Calculated properties

Crystal; System; Method; Remark; Result
gaseous CH3CO⁺; singlet, cation of: acetyl radical; ωB97X-D3(BJ); -; "C-H bond distance 1.097 Å; distance between the C atoms 1.435 Å; C-O bond distance 1.111 Å"
Si dangling bond (backed by two Ge and one O) with added CH3 near the interface of HfO2/SiO2 on Si0.75Ge0.25(001) strained to Si; Si₀.₇₅Ge₀.₂₅ side of interface 4, the lower (001) face of Si₀.₇₅Ge₀.₂₅ against SiO₂, 0.4 Å in; DFT-r2SCAN; "one site in one model; this method missed its lab check"; "C-H bond length, charge state 0 1.094 Å; harmonic C-H bond-stretching frequency, q = 0 3058 cm⁻¹; anharmonic C-H stretch LVM frequency, charge state 0 2941 cm⁻¹; harmonic C-D stretch wavenumber at charge state 0 2245 cm⁻¹; anharmonic C-D stretch wavenumber at charge state 0 2182 cm⁻¹"